{"formula": "interstitial Cl atom in the vicinity of the a-SiO2/a-InGaZnO4 interface", "case": "d = 0.1 Å from interface 2 into a-InGaZnO4, bonding: 1 O (q = +1), 1 In + 1 Si (q = -1)", "xc": "DFT-HSE06", "remark": "one site in one model; this method missed its lab check", "+1/-1 CTL referenced to the VBM of amorphous InGaZnO4 [eV]": 1.48, "energy from the +1/-1 transition level up to the amorphous InGaZnO4 CBM [eV]": 1.14, "+1/-1 CTL referenced to the VBM of amorphous SiO2 [eV]": 2.64, "energy from the +1/-1 transition level up to the amorphous SiO2 CBM [eV]": 4.83}